First-principles data

When TeO₂(101) covered by Au(111) is calculated with r2SCAN+rVV10, the interfacial spacing d is 2.56 Å.
When SrMoO₄(112) covered by Co(0001) is calculated with r2SCAN+rVV10, the interfacial spacing d is 1.39 Å.
When YF₃(010) covered by Ir(001) is calculated with r2SCAN+rVV10, the interfacial spacing d is 2.39 Å.
We ran r2SCAN+rVV10 on Sr-terminated SrZrO₃(101) covered by NiAl(110) and found that its interfacial spacing d is 2.39 Å.